DFT results

NaBa2Sr2B3N6 [Fmmm], on the lattice of NaSr2Pb2B3N6 by LMBJ (remark: doubtful) → mh* (harmonic average over directions) 0.812 mₑ
tetragonal SrMgCr2O8 [I-4m2] by SCAN+rVV10 → mh* (harmonic average over directions) 4.610 mₑ
alpha-Bi2SeO5, sheared by +1.8% between the [001] and [100] axes by r2SCAN+D3(BJ) → mh* (harmonic average over directions) 2.076 mₑ, energy difference ΔE with respect to the unstrained lattice 0.373 meV/atom, tangential stress 0.420 GPa
monoclinic ZrMoWO8 [Cm], at a pressure of 3 GPa by LDA → mh* (harmonic average over directions) 1.779 mₑ